[r2SCAN on HSE06 geometries] aluminum nitride (AlN), substitutional antimony on the nitrogen site (Sb_N), charge +1, spin 1/2, about C3v symmetry, nucleus: Al with 4 N at 1.88 to 1.89 Å, 4.56 Å from the atom with the most spin, mean of 6 alike (remark: the isotropic part lacks core polarization): isotropic ²⁷Al HFCC = 0.69 MHz, ²⁷Al anisotropic hyperfine constant b (A∥ = a + 2b) = 0.39 MHz
[PBEsol on HSE06 geometries] α-aluminum oxide, zirconium–chlorine defect pair (Zr_Al–Cl_O), charge +1, spin 1/2, about C1 symmetry, nucleus: Al with 6 O at 1.84 to 2.00 Å, 3.46 Å from the atom with the most spin (remark: the isotropic part lacks core polarization): isotropic ²⁷Al HFCC = 26.6 MHz, ²⁷Al anisotropic hyperfine constant b (A∥ = a + 2b) = 1.51 MHz